Calculations on monoclinic intermetallic TaAu<sub>5</sub> in C2/m, no. 12 (+1.5% equibiaxial strain in (001)) with EAM (force field) (remark: doubtful: it relaxed to a cell whose proportions differ from the given one's by over 8%) yield an energy difference ΔE with respect to the unstrained lattice of 4.317 meV atom⁻¹ and a mean in-plane stress σ<sub>∥</sub> (positive = tensile) of 2.597 GPa.
Calculations on cubic double perovskite Ba<sub>2</sub>ZnWO<sub>6</sub> ((110)-plane biaxial strain: +3.6%, cell clamped out of plane) with PBEsol yield an energy difference ΔE with respect to the unstrained lattice of 31.55 meV atom⁻¹ and a mean in-plane stress σ<sub>∥</sub> (positive = tensile) of 9.668 GPa.
Calculations on orthorhombic tridymite (SiO<sub>2</sub>) in C222<sub>1</sub>, no. 20 (-0.8% axial strain in the [100] direction) with PET-OMAD-S+D3(BJ) (machine-learned potential) yield an energy difference ΔE with respect to the unstrained lattice of 0.154 meV atom⁻¹ and an applied uniaxial stress (σ > 0 for tension) of -0.408 GPa.
Calculations on rhombohedral ScAlPAs in R3m, no. 160 (-1% equibiaxial strain in (11-20)) with LDA yield an energy difference ΔE with respect to the unstrained lattice of 1.573 meV atom⁻¹ and a mean in-plane stress σ<sub>∥</sub> (positive = tensile) of -1.057 GPa.
Calculations on Y3Rh2Ag in P4/mmm (-0.75% biaxial strain in the (001) plane) with r²SCAN yield an energy difference ΔE with respect to the unstrained lattice of 0.983 meV atom⁻¹ and a mean in-plane stress σ<sub>∥</sub> (positive = tensile) of -1.127 GPa.
Calculations on InAl2PAs2 in I-4m2 (-2% uniaxial strain along [110]) with GFN1-xTB (tight binding) yield an energy difference ΔE with respect to the unstrained lattice of 1.315 meV atom⁻¹ and an applied uniaxial stress (σ > 0 for tension) of -0.878 GPa.
Calculations on Ruddlesden-Popper Sr<sub>2</sub>TiO<sub>4</sub> (applied [100]–[001] shear of +4.5%) with r2SCAN+rVV10 yield an energy difference ΔE with respect to the unstrained lattice of 6.197 meV atom⁻¹ and a shearing stress (τ) of 3.269 GPa.
With Vashishta (force field), we obtain for wurtzite InP in P6<sub>3</sub>mc, no. 186 (+1% axial strain in the [1-100] direction) an energy difference ΔE with respect to the unstrained lattice of 0.651 meV atom⁻¹ and an applied uniaxial stress (σ > 0 for tension) of 0.806 GPa.
With optPBE-vdW, we obtain for tetragonal AgIn<sub>2</sub>PSe<sub>2</sub> in I-4m2, no. 119 ((001)-plane biaxial strain: +1%, cell clamped out of plane) an energy difference ΔE with respect to the unstrained lattice of 1.672 meV atom⁻¹ and a mean in-plane stress σ<sub>∥</sub> (positive = tensile) of 0.959 GPa.
With PBEsol, we obtain for rhombohedral beryllium cadmium zinc sulfide BeCd<sub>2</sub>ZnS<sub>4</sub> in R3m, no. 160 (+2.4% axial strain in the [11-20] direction) an energy difference ΔE with respect to the unstrained lattice of 2.207 meV atom⁻¹ and an applied uniaxial stress (σ > 0 for tension) of 1.424 GPa.
With SCAN, we obtain for hexagonal CdS (-2% axial strain in the [0001] direction) an energy difference ΔE with respect to the unstrained lattice of 2.118 meV atom⁻¹ and an applied uniaxial stress (σ > 0 for tension) of -1.283 GPa.
Calculations on tetragonal Bi<sub>2</sub>O<sub>2</sub>Se in I4/mmm, no. 139 (-1.5% equibiaxial strain in (110)) with PBEsol+D3 yield an energy difference ΔE with respect to the unstrained lattice of 4.620 meV atom⁻¹ and a mean in-plane stress σ<sub>∥</sub> (positive = tensile) of -2.810 GPa.